Calculated properties

Q: What does LDA give for a (11-20)-oriented SnBeAs2 surface (space group R3m) (5.9 Å thin film) (remark: doubtful)?
A: The density of states within about 0.2 eV of the Fermi energy is 0.245 states/eV per atom.

Task: estimate the PBE result for a (110)-oriented WNb surface (space group Cmme) (9.2 Å thin film).
Answer: density of states within about 0.2 eV of the Fermi energy 0.981 states/eV per atom

Task: estimate the RPBE result for a (11-20)-oriented CuCo surface (space group P-6m2) (8.6 Å thin film).
Answer: density of states within about 0.2 eV of the Fermi energy 0.996 states/eV per atom, spin polarisation in the vicinity of the Fermi level -64.56 % and maximum site-projected spin moment 1.830 Bohr magnetons

Q: What does PBEsol give for a (110)-oriented B2 ruthenium aluminide surface (4.2 Å thin film)?
A: The density of states within about 0.2 eV of the Fermi energy is 1.575 states/eV per atom.

Task: estimate the LDA result for molybdenum diphosphide (space group Cmc21).
Answer: density of states within about 0.2 eV of the Fermi energy 0.174 states/eV per atom

Q: What does PBEsol give for ordered NiGe0.5Si0.5 (space group P21/m)?
A: The density of states within about 0.2 eV of the Fermi energy is 0.319 states/eV per atom.

Task: estimate the PBEsol result for the (101) surface of CrCo2 (space group I4/mmm) (9.5 Å film) (remark: doubtful).
Answer: density of states within about 0.2 eV of the Fermi energy 1.587 states/eV per atom

Q: What does PBEsol give for a (010)-oriented ordered Ta0.5Nb0.5 surface (space group Cmmm) (11.6 Å thin film)?
A: The density of states within about 0.2 eV of the Fermi energy is 1.375 states/eV per atom.

Task: estimate the r2SCAN result for a (100)-oriented NbTiO4 surface (space group P-421m) (4.8 Å thin film).
Answer: density of states within about 0.2 eV of the Fermi energy 0.331 states/eV per atom, spin polarisation in the vicinity of the Fermi level 85.90 % and maximum site-projected spin moment 0.361 Bohr magnetons

Q: What does LDA give for a free-standing 2D crystal of zirconium ditelluride (space group P-3m1) (thickness of 3 layers)?
A: The density of states within about 0.2 eV of the Fermi energy is 0.338 states/eV per atom.

Task: estimate the PBEsol result for a (0001)-oriented hexagonal vanadium disilicide surface (10.6 Å thin film).
Answer: density of states within about 0.2 eV of the Fermi energy 0.619 states/eV per atom, spin polarisation in the vicinity of the Fermi level -5.82 % and maximum site-projected spin moment 1.243 Bohr magnetons

Task: estimate the PBEsol result for a (010)-oriented ordered In0.75Ga0.25Te surface (space group P-1) (13.9 Å thin film).
Answer: density of states within about 0.2 eV of the Fermi energy 0.262 states/eV per atom

Q: What does PBE give for the (100) surface of Cu2Sb-type MnAlGe (space group P4/nmm) (3.9 Å film)?
A: The density of states within about 0.2 eV of the Fermi energy is 0.856 states/eV per atom, the spin polarisation in the vicinity of the Fermi level is -48.14 % and the maximum site-projected spin moment is 3.244 Bohr magnetons.

Task: estimate the PBEsol result for a (001)-oriented cadmium oxide surface (space group Fm-3m) (7.1 Å thin film).
Answer: density of states within about 0.2 eV of the Fermi energy 0.071 states/eV per atom

Q: What does LDA give for InPd3 (space group Pm-3m)?
A: The density of states within about 0.2 eV of the Fermi energy is 0.783 states/eV per atom and the mean Fermi speed is 3.648 10⁵ m/s.

Q: What does PBEsol give for a (11-20)-oriented NbTi2ZrN4 surface (space group R3m) (6.1 Å thin film)?
A: The density of states within about 0.2 eV of the Fermi energy is 0.529 states/eV per atom.